DFT results

We ran r2SCAN on a near-interface N dangling bond with two Si back-bonds at nitrided SiO$_2$ on Si$_{0.75}$Ge$_{0.25}$(110) strained to the Si lattice constant (0.3 Å into the amorphous SiO2 from interface 2, total charge 0, reaction: N-H + H′2 → N-H′ + HH′) (remark: one path at one site in one model; the same calculation in HSE06 missed its lab check) and found that its initial-state energy E$_{IS}$ referenced to the isolated neutral passivated dangling bond and H$_2$(g) is 0.30 eV, its E(TS) w.r.t. isolated passivated site (q = 0) + gas-phase H$_2$ is 3.53 eV and its final-state energy relative to the isolated neutral passivated site and gas-phase H$_2$ is 0.30 eV.
We ran HSE06 on an N dangling bond bonded to two Si, close to the interface of Si$_3$N$_4$ on (001) Si (3.0 Å into the amorphous Si3N4 from interface 1, total charge 0, reaction: N-H + H′2 → N-H′ + HH′) (remark: one path at one site in one model; not checked against measurements) and found that its initial-state energy E$_{IS}$ referenced to the isolated neutral passivated dangling bond and H$_2$(g) is 0.36 eV and its E(TS) w.r.t. isolated passivated site (q = 0) + gas-phase H$_2$ is 2.41 eV.
When a three-Ga-backed N dangling-bond trap near SiO$_2$ on polar-face Al$_{0.25}$Ga$_{0.75}$N (1.0 Å into the Al0.25Ga0.75N from interface 2, the N face, (000-1), of Al0.25Ga0.75N against SiO2, total charge 0, reaction: N-H + H′2 → N-H′ + HH′) is calculated with HISS (remark: one path at one site in one model; not checked against measurements), the initial-state energy E$_{IS}$ referenced to the isolated neutral passivated dangling bond and H$_2$(g) is 0.00 eV, the E(TS) w.r.t. isolated passivated site (q = 0) + gas-phase H$_2$ is 3.64 eV and the final-state energy relative to the isolated neutral passivated site and gas-phase H$_2$ is 0.00 eV.